Computed values

tetragonal Sr$_3$Fe$_2$O$_4$Cl$_2$ (I4/mmm); r2SCAN; net spin moment: 0.0 μB/atom
hexagonal ScBe$_2$ (P6/mmm); PBE; net spin moment: 0.0 μB/atom
calcite-type strontium carbonate; HSE06; net spin moment: 0.0 μB/atom
RbSr2InBr6 (Pmn21); r2SCAN+rVV10; net spin moment: 0.0 μB/atom
orthorhombic Ba$_6$NiSnGe (Immm); PBE; net spin moment: 0.0 μB/atom
orthorhombic NaCu$_2$VSe$_4$ (Ama2); r2SCAN+rVV10; net spin moment: 0.0 μB/atom
tetragonal Cu2MgSiTe4 (I-42m, tetragonal); HSEsol; net spin moment: 0.0 μB/atom
rhombohedral Na$_9$W$_2$N$_7$ (R3); r2SCAN; net spin moment: 0.0 μB/atom
monoclinic AlHfTaO$_6$ (C2/m); PBE; net spin moment: 0.0 μB/atom
tetragonal LiBePS$_4$ (I$\bar{4}$); PBE; net spin moment: 0.0 μB/atom
monoclinic RaAl$_2$Se$_4$ (P2/m); HSEsol; net spin moment: 0.0 μB/atom
tetragonal LiCa$_2$FeN$_2$ (P4$_2$/mcm); HSE06; net spin moment: 0.0 μB/atom
orthorhombic MoRh$_5$IrB$_3$ (Cmc2$_1$); r2SCAN; net spin moment: 0.0 μB/atom
monoclinic CaMnF$_5$ (C2/c); PBE; net spin moment: 0.0 μB/atom
hexagonal Rb$_2$AuBi (P6$_3$/mmc); r2SCAN+rVV10; net spin moment: 0.0 μB/atom
ZrCoH3 (Cmcm); r2SCAN; net spin moment: 0.0 μB/atom
hexagonal Hf$_2$N$_2$Te (P6$_3$/mmc); r2SCAN; net spin moment: 0.0 μB/atom
tetragonal TaPt (P4/mmm); PBE; net spin moment: 0.0 μB/atom
Bi2OCl2F2 (C2/m); r2SCAN+rVV10; net spin moment: 0.0 μB/atom
hexagonal Re$_3$Fe (P6$_3$/mmc); r2SCAN; net spin moment: 0.4 μB/atom
monoclinic CsGaCl$_4$ (cesium tetrachlorogallate) (Cc); optB86b-vdW; net spin moment: 0.0 μB/atom
cubic CsBa$_3$Ge$_{24}$ (Fm$\bar{3}$m); r2SCAN; net spin moment: 0.0 μB/atom
monoclinic MnPd$_2$O$_6$ (Pm); r2SCAN+U; net spin moment: 0.0 μB/atom
tetragonal MgHfPt$_2$Sb$_2$ (I$\bar{4}$2d); PBE; net spin moment: 0.0 μB/atom